Computed values

C4H10F4SiS2 (P21/c), on the lattice of C4H10F4GeS2 by r²SCAN+D3(BJ) => electron effective mass 1.34 m0
CO2 (P42/mnm), at 0.5 GPa by HSE06+D3 => electron effective mass 0.71 m0
Pb5Te2I6 (C2/m) by LDA => electron effective mass 0.47 m0
BaTeWO6 (P3) by mTASK => electron effective mass 1.75 m0
TaPb2ScO6 (P21/c) by PBEsol => electron effective mass 0.36 m0
GaYBr6 (Fm-3m) by LDA => electron effective mass 0.24 m0
PbIn2S5 (P1), on the lattice of In2SnS5 by TM => electron effective mass 0.33 m0
C5H9Br4Hg2NO2 (P1), on the lattice of C5H9Cl4Hg2NO2 by r²SCAN+rVV10 => electron effective mass 0.81 m0
Ag3Rb2CsAs2 (R-3m) by vdW-DF-cx => electron effective mass 0.34 m0
AuCl3 (P21/c), at 8 GPa by rev-vdW-DF2 => electron effective mass 1.39 m0
AlGaInTe3 (Cm), +2.4% biaxial strain in the (001) plane by r²SCAN+D3(BJ) => electron effective mass 0.26 m0
Sr2ZrHfO6 (C2/m) by SOGGA11 => electron effective mass 0.62 m0
TiLi2MgS4 (I-42m) by PBEsol => electron effective mass 1.13 m0
C2H5N3O3 (Cc), at 3 GPa by rVV10 => electron effective mass 2.27 m0
Nb2La2BaO9 (I4/mmm), +0.5% uniaxial strain along [100] by PBEsol => electron effective mass 0.42 m0
SnSeS (P-3m1) by rev-vdW-DF2 => electron effective mass 0.33 m0